DFT results

Ir1 La6 Ru2 (#12)
functional: r2SCAN
magnetisation: 0.022 T
spin polarisation at Fermi level: 2 %

Al1 Ba2 Cu1 Zn6 (#166)
functional: r2SCAN
field gradient Vzz (Ba): -7.51 ×10²¹ V/m²
field gradient's asymmetry (Ba): 0.00
quadrupole coupling size (Ba): 42.9 MHz
highest NQR line (Ba): 21.4 MHz
field gradient Vzz (Cu): 0.96 ×10²¹ V/m²
field gradient's asymmetry (Cu): 0.00

Co1 F4 Tl1 (#15)
functional: HSE06
calculated band gap: 2.75 eV

MgPdAuZn (F-43m)
functional: r2SCAN
volume: 15.5 Å³ per atom

Hg1 Li1 Na1 Te2 (#12)
functional: HSE06
calculated band gap: 1.27 eV

Ba3Sc2(PO4)4 (P21/c)
functional: r2SCAN
elastic constant (C46): -0.1 GPa

Al2 Ba6 Mg1 (#71)
functional: r2SCAN
mean Bader charge (Ba): 0.83 e
mean Bader charge (Mg): -1.55 e
mean Bader charge (Al): -1.51 e

Fe1 Ni14 Ti1 (#123)
functional: r2SCAN
electrons per atom (filled shells, Ti 3d): 3.0
band centre from the Fermi level (filled shells, Ti 3d): -2.91 eV
electrons per atom (filled shells, Fe 3d): 6.5
band centre from the Fermi level (filled shells, Fe 3d): -3.69 eV
electrons per atom (filled shells, Ni 3d): 8.8
band centre from the Fermi level (filled shells, Ni 3d): -2.31 eV

Rh4 Sn1 Y3 (#166)
functional: r2SCAN
absorption of a small sphere in water (400 to 700 nm): 18 μm²/μm³
absorption of a small sphere in water (700 to 1350 nm): 7.9 μm²/μm³

V4Pd (Fmmm)
functional: r2SCAN
shear modulus: 49.5 GPa
Young's modulus: 137 GPa
Poisson ratio: 0.39
density: 7.60 g/cm³
hydrostatic bulk modulus: 199 GPa
universal anisotropy index: 0.90

As1 La2 Rh4 Sn3 (#115)
functional: r2SCAN
resistivity times mean free path along worst axis: 45.4 ×10⁻¹⁶ Ω m²

Ag7 Al5 Y1 (#44)
functional: r2SCAN
bulk modulus: 101 GPa

Ge1 Mg1 Rh1 (#139)
functional: r2SCAN
electrons per atom (filled shells, Rh 4d): 8.5
band centre from the Fermi level (filled shells, Rh 4d): -2.83 eV
electrons per atom (filled shells, Ge 4s): 1.6
band centre from the Fermi level (filled shells, Ge 4s): -8.86 eV
electrons per atom (filled shells, Ge 4p): 3.3
band centre from the Fermi level (filled shells, Ge 4p): -3.20 eV

full-Heusler Fe2VSi
functional: r2SCAN
remark: metallic, and in good metals electrons carry most of the heat
bulk over shear modulus: 1.59
longitudinal sound speed: 7.35 km/s
transverse sound speed: 4.30 km/s
mean sound speed: 4.77 km/s
Debye temperature: 635 K
minimum lattice thermal conductivity: 1.8 W/(m K)

IrBiP (P21/c)
functional: r2SCAN
distance to the next valence band: 0.29 eV

MgFe4(PO4)4 (P1)
functional: r2SCAN+U
field gradient Vzz (Mg): 1.42 ×10²¹ V/m²
field gradient's asymmetry (Mg): 0.78
quadrupole coupling size (Mg): 6.85 MHz
highest NQR line (Mg): 1.88 MHz

Se2 Sr1 Tl2 (#166)
functional: r2SCAN+rVV10
energy above hull: 9 meV/atom
cohesive energy: 3.61 eV/atom
density: 6.93 g/cm³
formation energy with spin-orbit coupling: -1.159 eV/atom

Sb18 Zr11 (#122)
functional: r2SCAN
electrons per atom (filled shells, Zr 4d): 3.2
band centre from the Fermi level (filled shells, Zr 4d): -2.40 eV
electrons per atom (filled shells, Sb 5s): 1.6
band centre from the Fermi level (filled shells, Sb 5s): -9.74 eV
electrons per atom (filled shells, Sb 5p): 3.4
band centre from the Fermi level (filled shells, Sb 5p): -3.27 eV

Ce1 Cs3 F6 (#225)
functional: GW (G0W0 from r2SCAN)
calculated least direct gap: 2.67 eV
distance between the two spins' valence tops: 5.88 eV
distance between the two spins' conduction bottoms: 0.00 eV
quasiparticle weight at valence top: 0.73
quasiparticle weight at conduction bottom: 0.89

As1 Si1 (#36)
functional: r2SCAN+rVV10
volume: 23.0 Å³ per atom

Cl6 Pd1 Ru1 (#12)
functional: r2SCAN+rVV10
volume: 23.4 Å³ per atom

Au1 O8 Tc2 Tl1 (#12)
functional: r2SCAN
r2SCAN gap without the coupling: 0.89 eV

C9H18ClNO2 (P21)
functional: r2SCAN+rVV10 shifted to the HSE06 gap
refractive index at 589 nm (along c): 1.58
refractive index at 589 nm (along b): 1.62
refractive index at 589 nm (perpendicular to the bc plane): 1.64

NpOAt (P4/nmm)
functional: r2SCAN+rVV10
electron mass (in the ab plane): 6.7 m_e

Ba4 Pt1 Zn3 (#25)
functional: r2SCAN
calculated band gap with spin-orbit coupling: 0.00 eV

Co1 F6 In1 (#2)
functional: r2SCAN+U
elastic constant (C44): 50.3 GPa
elastic constant (C55): 49.8 GPa
elastic constant (C66): 34.3 GPa
elastic constant (C14): -22.3 GPa
elastic constant (C15): -7.6 GPa
elastic constant (C16): 0.6 GPa

Al1 Ge1 Pd4 (#26)
functional: r2SCAN
mean Bader basin volume (Pd): 17.3 Å³
mean Bader basin volume (Al): 6.2 Å³
mean Bader basin volume (Ge): 12.8 Å³

Au1 Pd6 Zn1 (#123)
functional: r2SCAN
states at the Fermi level per eV per atom of its element (Pd 4d): 1.19
states at the Fermi level per eV per atom of its element (Au 5d): 0.17
states at the Fermi level per eV per atom of its element (Zn 3d): 0.006

Ba6 Lu2 O18 W3 (#166)
functional: HSE06
calculated least direct gap: 4.16 eV
calculated band gap with spin-orbit coupling: 4.07 eV
calculated least direct gap with spin-orbit coupling: 4.07 eV

Rh2 Sn1 (#62), 119Sn Mössbauer spectroscopy
functional: r2SCAN
isomer shift against CaSnO3 or SnO2 (Sn): 1.38 mm/s
quadrupole splitting (Sn): -0.84 mm/s
field gradient Vzz (Sn): 10.1 ×10²¹ V/m²
field gradient's asymmetry (Sn): 0.13

As1 Ca2 Mg1 Sb1 (#36)
functional: r2SCAN+rVV10
bulk over shear modulus: 1.58
longitudinal sound speed: 4.76 km/s
transverse sound speed: 2.79 km/s
mean sound speed: 3.09 km/s
Debye temperature: 305 K
minimum lattice thermal conductivity: 0.63 W/(m K)

LaZnAl3 (I-4m2)
functional: r2SCAN
resistivity times mean free path along worst axis: 28.6 ×10⁻¹⁶ Ω m²